DFT results

Within PBEsol+DMFT, Ca2PtNiN (P4/mmm) is found to have a maximum PM-phase persistent d-shell moment of 0.170 μB and a maximum instantaneous local moment of a d shell of 0.958 μB.

Within r²SCAN, a neutral Pd-on-Ni antisite defect (Pd(Ni)) (site 2 of 7) in CoPdNi10 (Imm2) (calculated in a cell of 36 atoms) is found to have a density of states within about 0.4 eV of the Fermi energy of 1.268 states/eV per atom, a spin polarisation near the Fermi level of -76.62 %, a net spin magnetisation per cell of 28.17 μB and a highest spin magnetic moment among all atomic sites of 2.056 μB.

An As substitutional on N (As(N)) (site 3 of 3) in Ti4VC2N3 (R3m) (1/12 substitution) was studied in r²SCAN, where its substitution energy equals 4.27 eV.

Within optPBE-vdW, a vanadium substitutional on Zr in Y4ZrSi3 (P-31m) (1/4 substitution) is found to have a substitution energy of 1.01 eV.